The (061) surface plane of CrB-type AlHf (No. 63) was studied in DFT (PBEsol), where its vacuum work function equals 4.4 eV.
The (110) surface plane of CaCu₂Si (No. 62) was studied in DFT (r2SCAN), where its vacuum work function equals 3.1 eV.
The (01-18) surface plane of As₄GeRh₁₀ (No. 166) was studied in DFT (r2SCAN), where its vacuum work function equals 4.6 eV.
The (0001) surface of Hf6CO (P-31c) was studied in DFT (r2SCAN), where its vacuum work function equals 4.2 eV.
The (011) surface plane of CGeZr₃ (No. 63) was studied in DFT (r2SCAN), where its vacuum work function equals 3.6 eV.
Within DFT (r2SCAN), the (0001) surface plane of BRu₂ (No. 164) is found to have a vacuum work function of 4.9 eV.
Within DFT (r2SCAN), the (21-30) surface plane of AcAlCa (No. 194) is found to have a vacuum work function of 2.8 eV.
The (22-43) surface plane of tungsten digermanide (WGe₂) (No. 180) was studied in DFT (r2SCAN), where its vacuum work function equals 4.5 eV.
Within DFT (r2SCAN), the (110) surface plane of Al₂CNb₃ (No. 213) is found to have a vacuum work function of 4.1 eV.
Within DFT (r2SCAN), the (110) surface plane of GeTa (No. 71) is found to have a vacuum work function of 4.8 eV.
Within DFT (r2SCAN), the (331) surface plane of Heusler AlNi₂Sc (no spin) is found to have a vacuum work function of 3.6 eV.
Within DFT (r2SCAN), the (210) surface of Pd4SiSb (Pnma) is found to have a vacuum work function of 4.8 eV.
The (021) surface of ZrMoMn (Cmcm) was studied in DFT (r2SCAN), where its vacuum work function equals 3.9 eV.
Within DFT (r2SCAN), the (010) surface plane of Mg₂Pd₅Te (No. 55) is found to have a vacuum work function of 4.5 eV.
Within rev-vdW-DF2, the (001) surface plane of Se₂Ta₃ (No. 139) is found to have a vacuum work function of 4.0 eV.
Within DFT (r2SCAN), the (011) surface plane of As₄Ca₃Pd₄ (No. 71) is found to have a vacuum work function of 2.8 eV.